1. 4H-SiC (P63mc), F on C's site next to Si on C's site, 4H polytype, charge 0, spin 1/2, on the quasi-cubic site of C and the quasi-cubic site of C, about C1 symmetry, nucleus: Si with 4 C at 1.85 to 1.90 Å, 2.97 Å from the atom with the most spin: r2SCAN on HSE06 geometries (remark: the isotropic part lacks core polarization) isotropic part of the ²⁹Si hyperfine tensor -24.5 MHz, axial component b of the ²⁹Si hyperfine tensor (A∥ = a + 2b) -1.11 MHz